Simulation summary

[Stillinger-Weber (force field)] ordered Zn₀.₂₅Hg₀.₇₅Se (Amm2) (remark: without LO-TO splitting): highest-frequency Γ mode without LO–TO splitting = 320 1/cm
[PBEsol] InGa₂P₃ (I-4m2), pressure: 4 GPa: lowest zone-centre optic mode frequency (negative when imaginary) = 66.27 1/cm, average κ_L at 300 K = 43.10 W m-1 K-1, in-plane (⊥ c) lattice thermal conductivity at 300 K = 49.13 W m-1 K-1, mean phonon thermal conductivity κ_ph at 300 K, excluding phonon-isotope scattering = 45.03 W m-1 K-1
[MACE-MPA-0 (machine-learned potential)] Ba₂RuAgC (P4/mmm) (remark: without LO-TO splitting): highest-frequency Γ mode without LO–TO splitting = 352 1/cm
[BEEF-vdW] ordered IrGa₀.₂Al₀.₈ (P4/mmm): formation energy from the elements = -0.83 eV atom⁻¹